Simulation summary

| Compound | Space group | Case | Method | Remark | Density of states within about 0.4 eV of the Fermi level [states/eV per atom] |
|---|---|---|---|---|---|
| Ti8Ge4AlSnPb2 | No. 12 | - | r²SCAN | - | 0.596 |
| Sc8C4N | No. 166 | P_N, 1/4 substitution | GGA-PBEsol | doubtful: the average over energy may be far from the value at the Fermi level itself, and can even change the other way | 0.594 |
| Cu5Mg | No. 216 | - | revTPSS | - | 0.334 |
| BaZn3Ga4 | P4/mmm | neutral Ga vacancy, 32-atom cell | HSE | - | 0.363 |